Simulation summary

r²SCAN run on Y2AgCuO4 [P-6m2] finished: field gradient Vzz (Ag) = -20.8 ×10²¹ V/m², field gradient's asymmetry (Ag) = 0.00, field gradient Vzz (Y) = 11.7 ×10²¹ V/m², field gradient's asymmetry (Y) = 0.00, field gradient Vzz (Cu) = -9.02 ×10²¹ V/m², field gradient's asymmetry (Cu) = 0.00
r2SCAN+rVV10 run on K2CuNbS4 [Fddd] finished: field gradient Vzz (S) = 4.44 ×10²¹ V/m², field gradient's asymmetry (S) = 0.19, quadrupole coupling size (S) = 7.45 MHz, highest NQR line (S) = 3.75 MHz
r²SCAN run on BaCu2Ga3 [P6/mmm] finished: field gradient Vzz (Ba) = 8.09 ×10²¹ V/m², field gradient's asymmetry (Ba) = 0.00, quadrupole coupling size (Ba) = 46.2 MHz, highest NQR line (Ba) = 23.1 MHz, field gradient Vzz (Cu) = -1.32 ×10²¹ V/m², field gradient's asymmetry (Cu) = 0.00
r2SCAN+rVV10 run on rhombohedral ZIS finished: field gradient Vzz (Zn) = 8.46 ×10²¹ V/m², field gradient's asymmetry (Zn) = 0.00, quadrupole coupling size (Zn) = 25.0 MHz, highest NQR line (Zn) = 7.49 MHz